Calculated properties

Task: estimate the HSE06-D3(BJ)//r2SCAN+rVV10 result for the reaction O-H* + Ge2H6 → O-GeH3* + GeH4 on amorphous SiO₂ with 4.1 OH per 100 Å² of surface (surface cell area 1.45 nm²) (remark: r2SCAN+rVV10 missed its lab check on barriers; one patch of a glass that a learned potential made; the slab has a lower form).
Answer: reaction barrier from the adsorbed state 2.18 eV and ΔETS (vs. separated reactants) 1.48 eV

Q: What does DFT-r2SCAN give for an O atom (bonded to 3 Ga; 2.27 Å from the defect) at interstitial H (charge -1; as H on metal; nearest metals Ga at 1.6 Å, Ga at 2.3 Å, Ga at 2.6 Å, Ga at 2.7 Å and Ga at 3.1 Å) in Ga₂O₃ in the amorphous phase (remark: such values missed their lab check; a learned potential made the glass; usually not the lowest form at this charge; includes a lasting rearrangement of the glass)?
A: The nuclear quadrupole coupling constant C_Q of ¹⁷O is 5.81 MHz and the quadrupole asymmetry parameter η is 0.79.

Task: estimate the DD-PBE0 on HSE06 geometries result for Mnᵢ-B_Si in Si-I (q = 0, S = 2, approx. Cs point group).
Answer: combined contribution of all boron atoms to the net spin magnetisation 0.06 electrons, combined contribution of all manganese atoms to the net spin magnetisation 3.37 electrons and combined contribution of all silicon atoms to the net spin magnetisation 0.57 electrons

Task: estimate the LAK on r2SCAN geometries result for a Zn atom (bonded to 4 O; 3.53 Å from the defect) at interstitial H (charge -1; as H on metal; nearest metals Zn at 1.6 Å, Ga at 1.7 Å, Zn at 3.0 Å, Zn at 3.2 Å and Ga at 3.3 Å) in InGaZnO₄ in the amorphous phase (remark: such values missed their lab check; a learned potential made the glass; usually not the lowest form at this charge).
Answer: ⁶⁷Zn quadrupole coupling constant (C_Q) 35.3 MHz

Task: estimate the RPBE//rev-vdW-DF2 result for the reaction Al(N(CH3)2)2(iPr-amd)* → Al(N(CH3)2)(iPr-amd)* + N(CH3)2* on Al/Co-terminated CoAl(110) (iPr-amd: N,N'-diisopropylacetamidinate) (remark: the reactant is unbound in this method, so this means little).
Answer: forward activation barrier from the adsorbed reactant 0.55 eV

Q: What does detailed balance with unit sticking on rev-vdW-DF2 give for adsorbed CH₄ on Ni–Si-terminated NiSi(010) (lattice constants ordered b < a < c) (remark: this method missed its lab check on binding energies)?
A: The desorption rate constant at 200 °C, log10(k/s⁻¹) is 11.4, the desorption rate constant at 300 °C, log10(k/s⁻¹) is 11.5 and the desorption rate constant at 400 °C, log10(k/s⁻¹) is 11.5.

Task: estimate the HSE06 on r2SCAN+rVV10 geometries result for tetragonal (P42/nmc) Hf0.5Zr0.5O2 with Ga on 6.25% of the cation sites and compensating vacancies on 1.56% of the O sites (clamped to the polar phase's (111) plane at -3% biaxial strain, in its own lowest orientation, one quasi-random Hf15Zr15Ga2O63 cell) (remark: the same calculation in r2SCAN+rVV10 missed its lab check; the tetragonal cell is distorted, and is tetragonal only on average).
Answer: energy relative to the antipolar Pbca film -61.6 meV per formula unit

Q: What does PBEsol ΔSCF on r2SCAN+rVV10 geometries give for a C atom (in C6H6N; bonded to N and 2 C) of the adsorbed product of the step aniline → NHPh* + H* (aniline dissociates at a bond to H) on pristine Ru(0001) (adsorbed at an areal density of 0.99/nm²) (remark: its lab check passed, but had no case like this; the product may have lower forms)?
A: The C 1s XPS peak position on a Fermi-referenced binding-energy scale calibrated with one measured line is 285.54 eV.

Task: estimate the PBE0-D3(BJ)//ωB97X-D3(BJ) result for the gas-phase dissociative electron attachment e⁻ + PdCp(NH2) → PdCp⁻ (rearranged) + NH2 (remark: not checked against measurements).
Answer: thermochemical threshold at 0 K 0.94 eV

Q: What does HSE06 on r2SCAN+rVV10 geometries give for calcium-doped HfO₂, monoclinic P21/c polymorph, 3.12% cation-site substitution, 1.56% of O sites vacant as compensation (epitaxially strained to the (001) plane of the polar phase at 0% biaxial strain, in its own lowest-energy orientation, single Hf₃₁CaO₆₃ SQS) (remark: not checked against measurements)?
A: The ΔE_HOMO relative to the polar Pca2_1 film, aligned at the anions is -0.05 eV and the ΔEC relative to the polar Pca21 film (aligned at the anions) is 0.19 eV.

Q: What does ωB97M-V//ωB97X-D3(BJ) give for the Fe(CO)₃⁻ + N₂ channel of dissociative attachment to Fe(CO)₃(N₂) in the gas phase (remark: not checked against measurements; a ground state's spin is unsure)?
A: The thermochemical threshold at 0 K is -0.77 eV.

Task: estimate the ωB97M-V//ωB97X-D3(BJ) result for gaseous ZnHCl (name: chlorohydridozinc) (remark: not checked against measurements).
Answer: vertical ionization energy 11.55 eV, ionization energy (adiabatic) 11.31 eV, EA (adiabatic) 0.25 eV and anion VDE 1.32 eV